Q: What does DFT (PBEsol) give for SrCa2Zn2 in I4/mmm?
A: The computed energy gap is 0.00 eV.